Calculated properties

Ir adatom bearing a cyclic CCHCHCHCH ligand on Ir(100) by optB88-vdW//rev-vdW-DF2 (remark: the same calculation in rev-vdW-DF2 missed its lab check; an adsorbate's ring lies on the surface, and has nearly left its metal) -> formation energy w.r.t. Ir(s) + CH₄(g) + H₂(g) 4.78 eV
4H-SiC, substitutional boron impurity at the silicon site paired with a substitutional magnesium impurity at the silicon site, 4H polytype, charge -2, spin 1/2, on the quasi-cubic site of Si and the quasi-cubic site of Si, about C1 symmetry, nucleus: C with 1 B at 1.67 Å, 2 Si at 1.87 to 1.88 Å and 1 Mg at 2.20 Å, with the most spin by DD-PBE0 on HSE06 geometries -> A_iso(¹³C) 50.2 MHz, dipolar ¹³C hyperfine coupling constant T (A∥ = a_iso + 2T) 52.1 MHz, atomic spin population (Voronoi partitioning) 0.550 electrons
polar orthorhombic (Pca21) Hf0.5Zr0.5O2 with Lu on 6.25% of the cation sites and compensating vacancies on 1.56% of the O sites, clamped to the polar phase's (001) plane at 0% biaxial strain, in its own lowest orientation, one quasi-random Hf15Zr15Lu2O63 cell by DFT (PBEsol) (remark: not checked against measurements) -> shortest cell edge in the pseudocubic setting 5.045 angstrom, pseudocubic lattice parameter bpc, with apc ≤ bpc ≤ cpc 5.079 angstrom, longest cell edge in the pseudocubic setting 5.248 angstrom
reaction N2H4* → 2 NH2* on Rh(211) precovered with 1.7 (MeCp) per nm², 1.78 nm² cell by harmonic transition-state theory on rev-vdW-DF2 (remark: this method missed its lab check on clean surfaces' barriers; the layer has a lower arrangement that the search missed) -> log10 of the forward rate constant in s⁻¹ at 200 °C 9.0, log10 of the forward rate constant in s⁻¹ at 300 °C 9.7, log10 of the forward rate constant in s⁻¹ at 400 °C 10.2, log10 of the reverse reaction rate per site in s⁻¹ at unit coverages and 300 °C -10.8
hydroxylated h-La₂O₃(0001) with 10.0 OH nm⁻², N atom (in C8H24N4Ta; bonded to 2 C and Ta; accepting an H bond from O; one of 4 alike) of the adsorbed product of the step O-H* + Ta(NMe2)5 → O-Ta(NMe2)4* + HNMe2, coverage 0.83 per nm² by r²SCAN ΔSCF on r²SCAN+rVV10 geometries (remark: not checked against measurements; one of several forms of this termination; the surface is metastable, as it has a lower form; the product may have lower forms) -> N 1s ΔEi, initial-state part, relative to N bonded to 2 C and Ta in gaseous Ta(NMe2)5, averaged over 5 such atoms -0.81 eV
initially clean Si(111)-(2×2) adatom–rest-atom surface after adsorption of 19.5 F atoms per nm², 1.53 nm² cell by r²SCAN+rVV10 (remark: a rebuilt layer, which a real surface needn't reach; this method missed its lab check on level shifts) -> modification-induced vacuum level shift, measured against the potential deep inside the slab 1.22 eV
amorphous indium gallium oxide with an atomic In:Ga ratio of 1:5, O atom (bonded to 2 In and 1 Ga at 1.80 to 2.15 Å), defect-free, quenched sample 3 by HSE06 on r²SCAN geometries (remark: such values missed their lab check; a learned potential made the glass) -> C_Q (e²qQ/h) of ¹⁷O 5.31 MHz
Hf on Si's site near the interface of pseudomorphic Si0.75Ge0.25 on Si(001), 2.0 Å into the Si from interface 1, at a site bonded to 4 Si by r2SCAN meta-GGA (remark: one site in one model; one charge is only metastable; includes a wider rearrangement of the stack) -> +2/0 trap level above the Si₀.₇₅Ge₀.₂₅ valence band edge -0.39 eV
α-quartz SiO₂, substitutional aluminum impurity at the silicon site paired with an interstitial copper atom, charge 0, atom: O with 1 Si at 1.61 Å, 1 Al at 1.77 Å and 1 Cu at 2.11 Å, 1.8 Å from the defect by PBEsol ΔSCF on r²SCAN geometries (remark: such values missed their lab check) -> O 1s core-electron binding energy shift (ΔCEBE) relative to the pristine lattice -0.72 eV
cubic Y₂O₃, substitutional silicon impurity at the yttrium site paired with a missing yttrium atom, charge -1, spin 1/2, on the Y site with 6 O at a mean 2.28 Å and the Y site with 6 O at a mean 2.28 Å, about C1 symmetry, nucleus: Y with 6 O at 2.19 to 2.53 Å, 2.19 Å from the atom with the most spin by HSE06 hybrid DFT (remark: this charge is never the stable one; the isotropic part lacks core polarization) -> smallest-magnitude principal value of the ⁸⁹Y hyperfine tensor 9.13 MHz, intermediate-magnitude principal value of the ⁸⁹Y hyperfine tensor 9.14 MHz, ⁸⁹Y principal hyperfine coupling constant (largest in magnitude) 9.23 MHz
the reaction Ru(CO)5* + O* → Ru(CO)4* + CO2* on Ru(0001) precovered with 10.1 O per nm², 1.59 nm² cell by harmonic transition-state theory on optB88-vdW//rev-vdW-DF2 (remark: the same calculation in rev-vdW-DF2 missed its lab check on clean surfaces' barriers; an adsorbed state may be short-lived; the path may rise further; only an estimate, as no saddle converged; may be too fast, as any rise to the separated fragments isn't counted) -> log10 of the site-normalized forward rate constant in s⁻¹ at unit coverages, 200 °C -6.6, log10 of the site-normalized forward rate constant in s⁻¹ at unit coverages, 300 °C -3.1, log10 of the site-normalized forward rate constant in s⁻¹ at unit coverages, 400 °C -0.7
bare Ge(100) p(2×2) surface with tilted dimers, N atom (in C8H24N4Ta; bonded to 2 C and Ta; N-C 1.44 to 1.46 Å, N-Ta 2.00 Å; one of 3 alike) of reacted Ta(NMe2)5 (split into C8H24N4Ta (on Ge) and C2H6N (on Ge)), coverage 0.78 per nm² by r²SCAN on r²SCAN+rVV10 geometries (remark: other products may be lower) -> ground-state partial charge on N from Bader analysis -1.25 e, Bader charge of N with the core hole (hole charge included) -1.20 e, adsorbate's uptake of Bader electrons in response to core ionisation (overstates the charge transfer) 0.25
the gas-phase abstraction Co(acac)2 + O → Co(CH3C(O)CHC(CH2)O)(acac) + OH, acac: acetylacetonate by transition-state theory with Eckart tunneling on r²SCAN-D4//ωB97X-D3(BJ) (remark: not checked against measurements; the pair may be trapped as a complex) -> log10 of the rate constant in cm³ molecule⁻¹ s⁻¹ (100 °C, sextet path, high-pressure limit) -9.2, log10 of the rate constant in cm³ molecule⁻¹ s⁻¹ (200 °C, sextet path, high-pressure limit) -9.2, log10 of the rate constant in cm³ molecule⁻¹ s⁻¹ (300 °C, sextet path, high-pressure limit) -9.2, log10 of the rate constant in cm³ molecule⁻¹ s⁻¹ (400 °C, sextet path, high-pressure limit) -9.1
uncovered (111) face of copper, N atom (bonded to 2 C and Zr; N-C 1.44 to 1.45 Å, N-Zr 2.05 Å) of intact adsorbed Zr(NMe2)4, coverage 0.67 per nm² by RPBE ΔSCF on r²SCAN+rVV10 geometries (remark: its lab check passed, but had no case like this) -> binding energy of the N 1s photoemission line (zero at the Fermi level, calibrated using one measured line) 397.96 eV
WSi₂, [11̄1]-oriented step edge on the (110) face, C11b structure, unreconstructed, one layer high, from the vicinal (4 3 -1) surface with terraces 13.7 Å wide, lowest-energy edge termination in PBEsol at midway chemical potentials, whose least coordinated atom is Si with 5 neighbours, stoichiometric, for the Si atom with 5 neighbours within 3.13 Å by DFT (PBEsol) -> outward displacement from the bulk position normal to the vicinal surface -0.01 angstrom, average bond length change relative to bulk -2.2 %
monoclinic ZrO₂, substitutional scandium impurity at the zirconium site paired with a missing oxygen atom, charge 0, spin 1/2, on the O site with 3 Zr at a mean 2.09 Å, about C1 symmetry, nucleus: Sc with 6 O at 2.06 to 2.22 Å, part of the defect, 4.16 Å from the atom with the most spin by DD-PBE0 on HSE06 geometries -> atomic spin population (Voronoi partitioning) 0.123 electrons
Ge/Ti co-doped tetragonal ZrO₂ (P42/nmc) with 6.25% Ge and 6.25% Ti on the cation sites, stress-free, one quasi-random Zr28Ge2Ti2O64 cell by r²SCAN+rVV10 -> effective coordination number of germanium 4.0, mean bond length around Ge 1.788 angstrom, effective coordination number of zirconium 6.4, mean bond length around Zr 2.138 angstrom, effective coordination number of titanium 5.3, mean bond length around Ti 1.969 angstrom
Ti substituting for Ni at the coincidence interface of NiAl(110) with Si-terminated 3C-SiC(111), one solute atom per 1.16 nm², matched at 10:14 surface cells, rotated by 10.9°, SiC strained by 1.4% and -0.6% by DFT (PBEsol) (remark: not checked against measurements; an idealized interface, with no sites tried inside the SiC) -> solute binding energy at the most stable site relative to a substitutional site in bulk NiAl, negative if bound -2.34 eV
free-standing Al₂O₃(010) (θ parent phase, C2/m, thickness of 10 cation layers), indexed on a 11.8 × 2.9 × 5.6 Å cell, with 3 H2O taken up on each face per 64 Å² cell by LDA on r²SCAN+rVV10 geometries (remark: not checked against measurements; sensitive to the arrangement of H) -> abs. face-to-face vacuum-level offset 0.00 eV
3-atom W cluster on TiN(111) terminated by a complete NH layer at the positions of the next N layer, lowest flat-lying form by r²SCAN+rVV10 (remark: an idealized termination) -> d_min(W-W) in the cluster 2.63 angstrom, net Bader charge of the cluster 2.31 e, net Hirshfeld spin moment of the cluster 1.3 μB, cluster–substrate binding energy excluding the relaxation of the detached cluster (positive = bound) 8.39 eV
Pt (Fm-3m), (221) surface, unreconstructed, vicinal to (111) by DFT (PBEsol) (remark: not checked against measurements) -> vacuum work function 5.55 eV; vs measured: Pt (Fm-3m): work function = 5.36 eV (average value)
IrAl (Pm3̄m), N at a vacancy of Ir near Ir on Al's site by r2SCAN meta-GGA -> distance of the N defect from the nearest ideal Ir lattice position 1.23 angstrom
hydrolysis of the Ge–Si bond in the SiGe cluster model Ge(SiH₃)(OH)F-SiH₃ by H2O in aqueous solution, 3 further explicit waters, in pure water, associative path by LC-ωPBE-D3(BJ)/SMD//B3LYP-D4 (remark: this method missed its lab check; ωB97M-V's barriers for Ge and SiGe are far above those from measured etch rates) -> ΔG‡ at 25 °C (maximum rise in G from the reactants or any prior minimum) 168.2 kJ/mol, log10(k_Eyring/s⁻¹) per bond at 25 °C in pure water -16.7
Al(CH₃)₂ClI on Al-terminated ZrAl₃(110) with the ZrAl₃-type (D0₂₃) structure by rev-vdW-DF2 -> minimum adsorbate–surface Cl–Al distance 2.41 angstrom, minimum adsorbate–surface I–Al distance 2.79 angstrom, Al–C bond length in the adsorbate 1.95 angstrom, Al–Cl bond length in the adsorbate 2.31 angstrom, Al–I bond length in the adsorbate 2.73 angstrom
gaseous Ru(CO)3(PF3), name: tricarbonyl(trifluorophosphine)ruthenium by G0W0@ωB97X-D3(BJ)//ωB97X-D3(BJ) (remark: not checked against measurements) -> electron binding energy of occupied level 7, numbered downward from the highest with degenerate levels taken together 15.6 eV, electron binding energy of occupied level 8, numbered downward from the highest with degenerate levels taken together 15.6 eV, electron binding energy of occupied level 9, numbered downward from the highest with degenerate levels taken together 15.9 eV, electron binding energy of occupied level 10, numbered downward from the highest with degenerate levels taken together 16.0 eV, electron binding energy of occupied level 11, numbered downward from the highest with degenerate levels taken together 16.5 eV, electron binding energy of occupied level 12, numbered downward from the highest with degenerate levels taken together 16.8 eV
bare Pd(111), Cl atom (in Cl3Si; bonded to Si; one of 2 alike) of reacted SiHCl3 (split into Cl3Si (on Pd) and H (on Pd)), coverage 0.95 per nm² by r²SCAN on r²SCAN+rVV10 geometries (remark: other products may be lower) -> ground-state partial charge on Cl from Bader analysis -0.70 e, Bader charge of Cl with the core hole (hole charge included) -0.05 e, adsorbate's uptake of Bader electrons in response to core ionisation (overstates the charge transfer) 0.58
amorphous Ga2O3, reaction Ga-O + NH3 → Ga-NH2 + H-O of one molecule with one Ga-O bond, lowest found in a search over such bonds by rev-vdW-DF2 on r²SCAN+rVV10 geometries (remark: the same calculation in r2SCAN+rVV10 missed its lab check on reaction energies; a learned potential made the glass; the search is unsure in glasses with a metal; the attacked bond doesn't fully break; includes a lasting rearrangement of the glass) -> reaction energy ΔE referenced to the isolated molecule and the bare glass, negative if favorable -0.97 eV
hydroxylated m-HfO₂(1̄11) with 2.3 terminal OH, 2.3 bridging OH and 2.3 H₂O per nm², O atom (bonded to C, and to Hf of the surface) of intact adsorbed HCOOH, coverage 0.76 per nm² by r²SCAN+rVV10 (remark: at best metastable, as a reacted form is lower) -> interatomic distance between bonded O and C atoms 1.25 angstrom, O–Hf bond length to the surface 2.22 angstrom, vertical position with respect to the top non-H surface atom prior to adsorption 0.3 angstrom
O-vacancy defect near the Hf₀.₅Zr₀.₅O₂(100) (orthorhombic)/SiO₂ (amorphous) interface, 0.3 Å into the orthorhombic Hf0.5Zr0.5O2 from interface 2, total charge 0, reaction: the O vacancy + H2 → 2 H on its cations by r²SCAN+rVV10 + transition-state theory with a kT/h prefactor (remark: one path at one site in one model; may include a change elsewhere in the stack; not checked against measurements) -> common logarithm of the forward rate coefficient in s⁻¹, with zero-point correction, at 125 °C 0.3, common logarithm of the forward rate coefficient in s⁻¹, with zero-point correction, at 400 °C 5.7, log10 of the reverse-reaction rate per second with zero-point vibrational energy correction, 125 °C -3.8, log10 of the reverse-reaction rate per second with zero-point vibrational energy correction, 400 °C 3.3
Zn_2 on clean MgO(100), lowest form found, unreacted with the surface by HSE06+D3(BJ)//r²SCAN+rVV10 (remark: the same calculation in r2SCAN+rVV10 missed its lab check) -> binding energy per atom relative to isolated adatoms (positive = bound) 0.04 eV, energy to remove one atom from the cluster as an isolated adatom 0.07 eV, Eb/n relative to isolated gas-phase atoms (positive = bound) 0.35 eV
zinc blende GaAs (F4̄3m), substitutional zirconium impurity at the gallium site, net spin 0 μB at charge +1 and 1 μB at charge 0 by HISS (remark: from an extrapolated curve; such barriers missed their lab check, and real ones can be far lower) -> classical electron trapping barrier from configuration-coordinate potential energy curves, defect charge +1 before capture 0.64 eV
reaction CoCp(CO)2* → Co(cyclo[CCHCHCHCH])(CO)2* + H* on Co/Si-terminated CoSi(100) precovered with 20.5 Co per nm², 1.56 nm² cell by optB88-vdW//rev-vdW-DF2 (remark: the same calculation in rev-vdW-DF2 missed its lab check on clean surfaces' barriers; it binds differently on the clean surface) -> ΔETS relative to the clean surface (gas-phase reference for both) -0.44 eV